DFT results

LAK + defect scattering theory gives interstitial nitrogen in tetragonal tantalum trialuminide (I4/mmm) (D022 structure) (remark: not checked against measurements; only the initial slope, as a whole at.% may add far less; spin-orbit coupling would change it) a direction-averaged residual resistivity per atomic percent in the dilute limit of 36.8 μΩ cm per at.%.
LAK + defect scattering theory predicts that a native calcium interstitial in orthorhombic calcium monosilicide (Cmcm) (remark: not checked against measurements) has a direction-averaged residual resistivity per atomic percent in the dilute limit of 57.9 μΩ cm per at.%.
LAK + defect scattering theory gives substitutional O (O_Ni) in the off-centre configuration in orthorhombic Al3Ni5 (Cmmm) (the 4h Ni site, with the a axis shorter than b) (remark: not checked against measurements) a direction-averaged residual resistivity per atomic percent in the dilute limit of 30.8 μΩ cm per at.%.
PBEsol + defect scattering theory predicts that a magnesium dopant on a copper site in monoclinic AlCu (C2/m) (the 4i Cu site whose nearest neighbor is Al at 2.49 Å, cell with β = 125°) (remark: not checked against measurements) has a direction-averaged residual resistivity per atomic percent in the dilute limit of 1.95 μΩ cm per at.%.